Computed values

With r2SCAN on r2SCAN+rVV10 geometries, we obtain for a surface Si atom (bonded to Cl and 2 Si, and to C of the adsorbate; 1.8 Å below the adsorbate-free surface's top heavy atom) beside reacted benzaldehyde (inserted into a surface Si-Si bond) on Cl-terminated Si(100)-(2×1) (one Cl per dimer atom) (surface concentration Γ = 0.85 nm⁻²) (remark: other products may be lower) a Si Bader charge (ground state) of 1.32 e and a final-state partial charge on Si from Bader analysis, including the charge of the core hole of 0.18 e.